Simulation summary

Formula & Symmetry & System & Method & Remark & Result & experiment \\
\hline
chalcopyrite CdGeP2 & - & - & r²SCAN & - & hole mass in the heaviest direction 0.47 mₑ; holes' distance to the next band at their edge 0.23 eV; electrons' least distance to the next band, among the states near their edge 0.34 eV; holes' least distance to the next band, among the states near their edge 0.16 eV; distance from the electrons' edge to the other spin's 0.00 eV; distance from the holes' edge to the other spin's 0.00 eV & - \\
Cs2NbSbO6 & P2_1/m & temperature: 300 & Boltzmann equation in PET-OMAD, on a structure that the potential relaxed and DFT didn't & - & mean lattice thermal conductivity at 300 K by the Boltzmann equation in a learned potential 0.79 W/(m K); lattice thermal conductivity in its best direction at 300 K by the Boltzmann equation in a learned potential 1.43 W/(m K); lattice thermal conductivity in its worst direction at 300 K by the Boltzmann equation in a learned potential 0.36 W/(m K); ratio of the best direction's lattice thermal conductivity to the worst's at 300 K by the Boltzmann equation in a learned potential 4.03; mean lattice thermal conductivity with one isotope of each element at 300 K by the Boltzmann equation in a learned potential 0.79 W/(m K); mean width of the phonons, as a share of their frequency, at 300 K by the Boltzmann equation in a learned potential 6.0 % & - \\
As2P2S4 & C2/c & - & an independent-particle absorption spectrum (r²SCAN, shifted to HSE06's gap) & - & birefringence at 589 nm 0.046; refractive index at 589 nm 2.55; computed height of the onset of absorption above the band gap 0.17 eV & - \\
ScMoTc2 & Fm-3m & - & r²SCAN & the magnetic order is undecided & largest atomic moment 0.18 μB; magnetisation 0.06 T; size of the spin polarisation at Fermi level 12 %; lead of parallel spins over the best other order 2 meV per magnetic atom & - \\
gamma-LiFeO2 & I4_1/amd & - & r²SCAN+U & - & density 4.40 g/cm³; energy above competing phases -66 meV/atom & LiFeO2 (cubic, Fm-3m): density = 4.368 g/cm³ (single crystal) \\
Ru2CdTe & Fm-3m & element: Te & r²SCAN, harmonic & - & lowest optical phonon at Γ (negative if imaginary) by r2SCAN 114 cm⁻¹; highest phonon at Γ without the LO shift by r2SCAN 184 cm⁻¹; lowest phonon among the waves that double the cell (negative if imaginary) by r2SCAN 87 cm⁻¹; most imaginary phonon (negative, or 0 if there is none) by r2SCAN 0 cm⁻¹; top of the phonon spectrum by r2SCAN 207 cm⁻¹; mean phonon frequency by r2SCAN 135 cm⁻¹ & - \\
Li3SbS4 & Pmn2_1 & - & r²SCAN+rVV10 & - & density 2.61 g/cm³; energy above competing phases -22 meV/atom; cohesive energy 3.48 eV/atom & - \\
V2MoO8 & Cm & - & r²SCAN & - & electronic permittivity 5.25; lowest optical vibration -240 cm⁻¹; highest vibration at Γ, with the longitudinal shift 1069 cm⁻¹; largest principal refractive index 2.56; largest principal Born charge of V 10.64 e & - \\
Na2PdS2 & Immm & - & HSE & - & computed band gap 1.6 eV & - \\
Zr3P2Te & P6_3/mmc & - & GGA-PBEsol & - & net magnetic moment 0.0 μB/atom & - \\
Li4Al2Si & R-3m & - & r²SCAN & - & formation energy 0.0 eV/atom & - \\
Hf3Sb & I-4 & - & r²SCAN & - & formation energy -0.4 eV/atom & - \\